First-principles data

monoclinic zirconium dioxide [P2_1/c], complex formed by a H interstitial defect and a Hf atom occupying a Zr lattice site, charge -1, C1 symmetry, atom: the defect's H, with 3 Zr and 4 O as neighbours
functional: r2SCAN meta-GGA
single-atom (Einstein) wavenumber (stiffest axis, with all other atoms held): 1427 cm-1
single-atom (Einstein) wavenumber (middle axis, with all other atoms held): 1336 cm-1
single-atom (Einstein) wavenumber (softest axis, with all other atoms held): 887 cm-1